Simulation summary

crystal & case & theory & shortest bond of Y (at its best place at the wall) [Å] & Bader charge of Y (at its best place at the wall) [e] & shortest bond of Y (in its preferred domain) [Å] & Bader charge of Y (in its preferred domain) [e] \\
\hline
Y in place of Hf at the 180° domain wall on (110) in polar orthorhombic (Pca21) Hf0.5Zr0.5O2 & with the tetragonal pattern reversed and the polar layers in register, cations ordered in planes that alternate along c, charge -1, defect at (0, 0, 0) of the non-polar parent's cell, one defect per 74 Å² of wall & r2SCAN+rVV10 & 2.17 & 2.24 & 2.16 & 2.24 \\